First-principles data

With r²SCAN on r²SCAN+rVV10 geometries, we obtain for a C atom (bonded to 3 H and Si; one of 3 alike) of intact adsorbed SiMe3(NMe2) on bare Cu(111) (coverage 1.14 per nm²) (remark: the hole is probably overscreened in this small cell) a Bader charge on core-ionised C, counting the hole's positive charge of -1.46 e and a number of electrons gained by the adsorbate on core-hole formation from Bader analysis, which overestimates the charge transfer of 0.35.
Calculations on the reaction Si-H* + SnCl4 → Si-Cl* + SnHCl3 on Si(110), with one H on each top Si atom (1.25 nm² cell, gas at 10 Pa) with transition-state theory on HSE06-D3(BJ)//r²SCAN+rVV10 (remark: r2SCAN+rVV10 missed its lab check on sticking probabilities) yield an Arrhenius E<sub>a</sub> of the reaction from the adsorbed state at 250 °C of 1.35 eV, a log10(k/s⁻¹) from the adsorbed state at 250 °C of -0.8, a log10 of the reverse rate constant in s⁻¹ at 250 °C of -2.8 and a log10 γ (γ = reaction probability per collision) at 250 °C of -13.2.
Calculations on an O atom (bonded to 3 In and 1 Ga; 3.91 Å from the defect) at interstitial H (charge +1; as a hydroxyl; nearest metals Zn at 2.5 Å, Ga at 2.7 Å, In at 2.8 Å, Zn at 2.9 Å and Zn at 3.0 Å) in low-density amorphous InGaZnO<sub>4</sub> (5.53 g/cm³) with r2SCAN (remark: such values missed their lab check; a learned potential made the glass) yield a ¹⁷O NMR quadrupolar coupling parameter C_Q of -1.72 MHz and an electric field gradient asymmetry parameter of 0.50.
Calculations on the decomposition of chemisorbed or physisorbed CH<sub>2</sub>CHCH to surface-bound CHCHCH and H on Ni/Si-terminated NiSi(111) with optB88-vdW//rev-vdW-DF2 (remark: not checked against measurements) yield a reaction energy relative to isolated adsorbed species, without coadsorbate interactions of -0.37 eV.